Formula & Space group & System & Theory & Remark & Result \\
\hline
Si4N4SeO & Cm & neutral N interstitial, 30-atom cell & HSE06@PBE & doubtful & calculated widest gap near the Fermi level 2.513 eV \\
calcite-type GaBO$_3$ & - & neutral B vacancy (VB), 40-atom cell, from the pure elements & DFT (PBE) & doubtful: it includes the strain energy of another functional's geometry & formation energy 9.95 eV \\
orthorhombic BaFe$_2$Se$_3$ (001) & Pnma, no. 62 & 4.5 Å film & DFT (PBEsol) & not the ground state & magnetic moment 1.33 μB per atom \\
MgZrO3 & R3c & (11-20) surface, 8.0 Å film & DFT (PBEsol) & doubtful: it includes the strain energy of another functional's geometry & surface energy 1.68 J/m² \\
YSc2InN4 & P2/m & neutral Y vacancy, 32-atom cell & DFT (PBEsol) & doubtful: the moment doesn't fit the electron count, so bands are partly filled on this k-mesh & net spin moment of the cell 0.659 μB; largest spin moment on one atom 0.083 μB \\
monoclinic W$_2$MoSi$_6$ & C2/m, no. 12 & neutral Si vacancy (VSi) (next to 3 Mo, 5 Si and 2 W), 27-atom cell, from the pure elements & DFT (PBEsol) & - & formation energy 3.01 eV \\
orthorhombic CsCNO (100) & Pnma, no. 62 & 7.8 Å film & HSE06@PBE & - & ionization energy 6.67 eV \\
monoclinic InAl$_5$As$_6$ & Cm, no. 8 & substitutional Zn impurity at the Al site (ZnAl) (site 1 of 5), 20% Zn & TPSS & - & calculated widest gap near the Fermi level 1.396 eV; calculated gap between filled and empty levels 0.000 eV \\
L12 PdNi3 & Pm-3m & (111) surface, 6.3 Å film & CHGNet 0.3.0 (machine-learned potential) & - & surface energy 1.44 J/m² \\
monoclinic FeCo$_2$Ni$_2$ (100) & C2/m, no. 12 & 10.6 Å film & DFT (PBE) & doubtful: it includes the strain energy of another functional's geometry & surface energy 2.83 J/m² \\
trigonal LiCuClBr (11-20) & P3m1, no. 156 & 5.8 Å film & r2SCAN meta-GGA & - & ionization energy 5.44 eV \\
orthorhombic RuNi$_3$ & Pmmn, no. 59 & - & optB88-vdW & doubtful: it includes the strain energy of another functional's geometry & formation energy 0.13 eV per atom \\